{"compound": "cubic PbTiO3", "space_group": "Pm-3m", "system": "(210) surface, ending in half a plane of PbO over TiO2", "method": "r²SCAN", "direction-averaged surface stress (tensile positive) [N/m]": 0.0}
{"compound": "ordered Hf0.5Ti0.5O2", "space_group": "P-1, No. 2", "system": "cerium-for-hafnium substitution", "method": "r²SCAN with HSE06 band edges", "remark": "further charges may be stable", "emission linewidth at 300 K for hole capture by the -1 charge state [eV]": 0.55}
{"compound": "BaAg2PdF6", "space_group": "C2/m", "system": "Sr on Ag's site", "method": "HSE06", "E(0/+) - E_VBM [eV]": 1.76, "E_CBM - E(0/+) [eV]": 1.54}
{"compound": "FeIr3", "space_group": "Pm-3m", "system": "(111) surface, ending in FeIr3 over FeIr3", "method": "r²SCAN", "atom-projected moment m of the Fe atoms closest to the surface [μB]": 3.31}
{"compound": "(3 3 1) Li2AgSb surface", "space_group": "F-43m, No. 216", "system": "terminated by half a plane of Li over Li and Sb, from the bulk band edges", "method": "HSE06", "CBM depth below vacuum [eV]": 2.58}
{"compound": "Zn2GaPN4", "space_group": "I-4, No. 82", "system": "antisite nitrogen on the zinc sublattice, 2a site (0, 0, 0), in equilibrium with the host's decomposition products", "method": "r²SCAN with HSE06 band edges", "remark": "further charges may be stable", "defect formation energy at mid-gap [eV]": 7.79}
{"compound": "rock-salt silver chloride", "space_group": "Fm-3m, No. 225", "system": "vacancy on the silver sublattice", "method": "r²SCAN with HSE06 band edges", "remark": "further charges may be stable; The perfect crystal gains by a distortion that a defect or a carrier set off in another calculation, so it is probably unstable at 0 K, and these numbers are for the undistorted form", "E(-/0) - E_VBM [eV]": 0.42, "E_CBM - E(-/0) [eV]": 1.99}
{"compound": "LiBa2N", "space_group": "P42/nmc", "method": "r²SCAN+rVV10", "calculated bandgap in the monolayer limit [eV]": 0.00, "calculated monolayer band gap in one spin channel [eV]": 0.46}
{"compound": "HfGe2O6", "space_group": "C2/c", "system": "Al on Hf's site", "method": "r²SCAN with HSE06 band edges", "E(0/+) - E_VBM [eV]": 0.97, "E_CBM - E(0/+) [eV]": 5.00, "E(-/0) - E_VBM [eV]": 1.55, "E_CBM - E(-/0) [eV]": 4.42}
{"compound": "(0 0 1) InRhO3 surface", "space_group": "Pnma, No. 62", "system": "terminated by 2 O over O", "method": "r²SCAN", "change in distance of the outermost O atoms from the slab midplane on relaxation [angstrom]": -0.19}
{"compound": "SrMoO4", "space_group": "P21/c", "system": "N on O's site, site 4e at 0.34 0.6 0.01", "method": "r²SCAN with HSE06 band edges", "remark": "further charges may be stable", "E(2+/3+) - E_VBM [eV]": 1.75, "E_CBM - E(2+/3+) [eV]": 4.00, "E(+/2+) - E_VBM [eV]": 1.84, "E_CBM - E(+/2+) [eV]": 3.90, "E(-/0) - E_VBM [eV]": 2.58, "E_CBM - E(-/0) [eV]": 3.16}
{"compound": "(1 1 1) Sc6Ga2O surface", "space_group": "Fm-3m, No. 225", "system": "terminated by O over Sc3Ga and, on the other side, terminated by Sc3Ga over Sc3Ga", "method": "r²SCAN", "average surface formation energy [J m⁻²]": 1.24, "mean tensile surface stress averaged over in-plane directions [N/m]": 0.4}
{"compound": "CaLa5In3", "space_group": "P-62m", "system": "(10-10) surface, ending in La2In over CaLaIn", "method": "r²SCAN", "change in distance of the outermost In atoms from the slab midplane on relaxation [angstrom]": -0.13}
{"compound": "(1 0 0) La5Co2 surface", "space_group": "C2/c, No. 15", "system": "terminated by La over Co", "method": "r²SCAN", "surface energy [J m⁻²]": 0.75}
{"compound": "indium niobate (InNbO4)", "space_group": "C2/m, No. 12", "system": "(0 1 0) face, terminated by InNbO4 over InNbO4, from the bulk band edges", "method": "HSE06", "CBM depth below vacuum [eV]": 2.70}
{"compound": "Ba2In5P5", "space_group": "Pnma", "system": "(001) surface, ending in Ba2InP over InP, In and P, from the bulk band edges", "method": "r²SCAN+rVV10", "CBM depth below vacuum [eV]": 2.46}
{"compound": "Ag2GeTeS2", "space_group": "Imm2, No. 44", "system": "antimony-for-germanium substitution", "method": "r²SCAN+rVV10 with HSE06 band edges", "number of unpaired spins in charge state +1": 0.00, "number of unpaired spins in charge state 0": 1, "number of unpaired spins in charge state -1": 0.00}
{"compound": "berndtite (tin disulfide)", "space_group": "P-3m1, No. 164", "system": "vacancy on the tin sublattice", "method": "HSE06", "E(0/2+) - E_VBM [eV]": 1.18, "E_CBM - E(0/2+) [eV]": 1.22, "E(2-/0) - E_VBM [eV]": 2.23, "E_CBM - E(2-/0) [eV]": 0.17}
{"compound": "(0001) Y4Rh9Ge5 surface", "space_group": "R-3m, No. 166", "system": "terminated by half a plane of Ge over Y", "method": "r²SCAN", "surface energy [J m⁻²]": 1.71}
{"compound": "(0 0 1) GdScS3 surface", "space_group": "Pnma, No. 62", "system": "terminated by 2 S over S", "method": "r²SCAN", "direction-averaged surface stress (tensile positive) [N/m]": 1.0}
{"compound": "(0 1 0) CuHgSCl surface", "space_group": "Pmma, No. 51", "system": "terminated by HgS over CuCl, from the bulk band edges", "method": "HSE06", "E_vac − E_VBM [eV]": 5.42}
{"compound": "chromium dihydride (CrH2)", "space_group": "I4/mmm, No. 139", "system": "(1 1 0) face, terminated by half a plane of H over Cr", "method": "r²SCAN", "atom-projected moment m of the Cr atoms closest to the surface [μB]": 2.52}
{"compound": "Cu2In2SeS3", "space_group": "C2, No. 5", "system": "vacancy on the copper sublattice", "method": "HSE06", "E(-/0) - E_VBM [eV]": 0.05, "E_CBM - E(-/0) [eV]": 1.04}
{"compound": "C-type scandium oxide", "system": "magnesium-for-scandium substitution next to a vacancy on the scandium sublattice", "method": "r²SCAN", "remark": "the host may rearrange around v_Sc(+1)", "binding energy (positive if bound) for (Mg_Sc-V_Sc)⁰ from Mg_Sc⁻ + V_Sc⁺ [eV]": 0.70}